First-principles data

rhombohedral CoLaNiSe6Y (No. 146) was studied in DFT-PBEsol, where its heat of formation equals -1.02 eV per atom.
Within DFT-HSE06, orthorhombic CaGaPtY (No. 38) is found to have a heat of formation of -0.88 eV per atom.